| crystal | space group | case | method | remark | result |
|---|---|---|---|---|---|
| NiZnP2O7 | P21/c, monoclinic | - | r²SCAN+U | - | magnetic moment 0.00 μB per atom |
| Ta3SiC2 | P63/mmc, hexagonal | - | DFT-r2SCAN | - | mean Bader basin volume (Ta) 12.1 Å³; mean Bader basin volume (Si) 17.8 Å³; mean Bader basin volume (C) 11.3 Å³ |
| Cr2Rh3Pt3 | Pmmm | - | r²SCAN + spin-orbit coupling | - | orbital moments (spins along b, Cr) 0.032 μB; orbital moments (spins along a, Cr) 0.038 μB |
| RuZr3O | Cmcm, orthorhombic | - | DFT-r2SCAN | - | unscreened plasma energy of free electrons 3.03 eV; least unscreened plasma energy over polarisations 2.77 eV; lowest plasmon 9.97 eV; sunlight absorbed by an opaque piece 45 %; daylight through a 10 nm film 23 %; width of hyperbolic range 0.00 eV |
| Ta3Sb2S6 | P63/mcm, hexagonal | - | DFT-r2SCAN | - | states at the Fermi level 0.32 per eV per atom |
| Y2Cu5Zn5 | Pmmm | - | DFT-r2SCAN | - | reflectance (450 nm) 43 %; reflectance (550 nm) 63 %; reflectance (633 nm) 72 %; reflectance (650 nm) 74 % |
| ZnPt2Y2 | Immm, orthorhombic | - | DFT-r2SCAN | - | plasma frequency 4.24 eV; rms Fermi velocity 5.16 ×10⁵ m/s; resistivity times mean free path 15.2 ×10⁻¹⁶ Ω m²; lowest plasma frequency 2.62 eV; highest plasma frequency 5.83 eV; resistivity times mean free path along best axis 8.95 ×10⁻¹⁶ Ω m² |
| SrPdGaSi2 | I-4m2 | - | DFT-r2SCAN | metallic, and in good metals electrons carry most of the heat | bulk over shear modulus 2.11; longitudinal sound speed 5.09 km/s; transverse sound speed 2.74 km/s; mean sound speed 3.06 km/s; Debye temperature 344 K; minimum lattice thermal conductivity 0.84 W/(m K) |
| MnAl2I6Br2 | C2/m | - | r²SCAN+U+rVV10 | - | volume 39.2 Å³ per atom |
| ZnRh3 | C2/m, monoclinic | - | DFT-r2SCAN | - | colour CIELAB (L*) 87; colour CIELAB (a*) 1; colour CIELAB (b*) 1; colour CIELAB (C*) 1 |
| GaIn2Y8 | C2/m, monoclinic | - | DFT-r2SCAN | - | states at the Fermi level 0.89 per eV per atom |
| AlRu5Zr2Si2 | P4/mbm, tetragonal | 99Ru Mössbauer spectrum | DFT-r2SCAN | - | mean isomer shift against Ru metal -0.33 mm/s |